Crystal	Space group	Method	DOS within ~0.4 eV of E_F [states/eV per atom]
Nb7WCo16	P-43m, #215	r2SCAN+rVV10	1.447
Y3PdIn2Al3	P31m, #157	HSE06	0.248